| Compound | Space group | Functional | Density of states within about 0.4 eV of the Fermi energy [states/eV per atom] | Spin polarization ratio near the Fermi energy [%] | Maximum spin magnetic moment on a single atom [μ_B] |
|---|---|---|---|---|---|
| Fe5CoPt2 | No. 139 | GGA-PBEsol | 1.170 | -26.54 | 2.636 |